[r²SCAN+rVV10] orthorhombic chromium thiochloride (space group Pmmn): E_f = -1.3 eV atom⁻¹
[r²SCAN+rVV10] PdZrSe2S2 (space group R-3m), no spin: E_f = -1.0 eV atom⁻¹
[r²SCAN] tetragonal Ta₂O₃F₄ (space group P4/mbm): E_f = -3.3 eV atom⁻¹
[r²SCAN] rhombohedral barium diazide (space group R-3m): E_f = -0.2 eV atom⁻¹; vs lab value: Ba(N3)2 (P21/m): formation enthalpy -22.2 kJ/mol, or -0.0329 eV/atom (298 K)